Computed values

The band of the bend of OH bonded to Ga and In (the higher in wavenumber of 2 such; one mode per cell) at the reacting site after the step O-H* + TiCl4 → O-TiCl3* + HCl on amorphous InGaZnO4 with 6.9 OH/nm² (supercell cross-section 1.2 nm²) was studied in PBEsol (remark: not checked against measurements; one small patch, and a learned potential made the glass; the product may have lower forms; rough, from few k-points), where its per-cell infrared absorption intensity summed over x and y in the surface plane equals 110 km/mol. the reaction Hf(cyclo[C(CH2)CHCHCHCH])* → Hf* + cyclo[C(CH2)CHCHCHCH]* on Si-terminated HfSi(210) (axes b < c < a) was studied in r2SCAN+rVV10//rev-vdW-DF2 (remark: the same calculation in rev-vdW-DF2 missed its lab check), where its reaction barrier measured from the adsorbed reactant equals 3.17 eV. Within one-shot HSE06 on r2SCAN+rVV10 orbitals and geometries, a Wulff-shaped particle of zinc blende (F-43m) ZnO (Δμ_H2O = -1.5 eV relative to a free H2O molecule at 0 K, bulk and surface energies only) (remark: the same calculation in r2SCAN+rVV10 missed its lab check) is found to have an equivalent sphere diameter below which it is more stable than the wurtzite (P63mc) phase (at that phase's density) of 3.1 nm. Within r2SCAN+rVV10, the reaction Si-OH + CH3OH → Si-OCH3 + H2O of one molecule with one Si-OH bond in a-SiO2 (1 OH per 6 Si, Si36O75H6 supercell) (single site chosen for low TS energy, bond length: 1.61 Å, attacked Si coordination: 4 O, leaving O coordination: 1 H + 1 Si, bond angle at that O: 121°) (remark: the glass is a bond-switching model) is found to have a calculated band gap at Γ of the host cell before the molecule is added of 6.28 eV, a calculated reactant-state energy gap of the cell at the Gamma point (molecule alongside) of 4.77 eV and a calculated band gap Eg of the simulation cell (Γ point, product) of 5.60 eV.